DFT results

1. bare Cu(111), reaction [C12H28NSi]* + HfCp(NMe2)3 → NMe2* + [C12H28NSi]Hf(C5H5)(NMe2)2* (HfCp(NMe2)3 = (cyclopentadienyl)tris(dimethylamido)hafnium) at a full inhibitor layer of (dimethylamino)dimethyl(octyl)silane (bound by SiMe2(nOct)(NMe2) → SiC12H28N* + ½ H2; 1.3 per nm²), 1.48 nm² cell: rev-vdW-DF2//r2SCAN+rVV10 (remark: not checked against measurements) TS energy relative to separated reactants 1.96 eV, transition-state energy relative to the adsorbed state 2.64 eV, reaction energy with the products still adsorbed, referenced to the separated reactants 0.79 eV
2. pristine Mo(110), reaction MoCl5 → MoCl4* + Cl* at a full inhibitor layer of hexanethiol (bound by HexSH → C6H13S* + ½ H2; 5.9 per nm²), 1.54 nm² cell: r2SCAN+rVV10 (remark: not checked against measurements; the inhibitors move aside, over an unknown barrier; the top may be a constrained point on the way into the layer) TS energy relative to separated reactants 0.69 eV